Computed values

Si-for-W substitution in amorphous W$_2$N, mean value over the sites sampled by RPBE on r²SCAN geometries (remark: not checked against measurements; a learned potential made the glass; some hops differ from the host atom's; sites were chosen for an easy hop of the host's atom) → E$_b$(solute–V_W), neighbouring pair, positive for attraction -0.20 eV
Au-for-W substitution in amorphous Ta$_{40}$W$_{35}$Si$_{25}$, mean value over the sites sampled by PBEsol on r²SCAN geometries (remark: not checked against measurements; a learned potential made the glass; only 1 site gave a value; sites were chosen for an easy hop of the host's atom) → E$_b$(solute–V_W), neighbouring pair, positive for attraction 0.28 eV, barrier to jump into a neighbouring W vacancy 2.23 eV, ΔQ relative to W self-diffusion (ΔE$_m$ − E$_b$, vacancy mechanism, E$_b$ > 0 for attraction) -0.78 eV